First-principles data

Crystal & Symmetry & Case & Theory & Result \\
\hline
LiV2CrH6 & C2/m & treated as non-magnetic & r2SCAN & volume 6.8 Å³ per atom \\
Pt4Se3Cl2 & Pmmm & - & HSE06 & calculated least direct gap 1.38 eV \\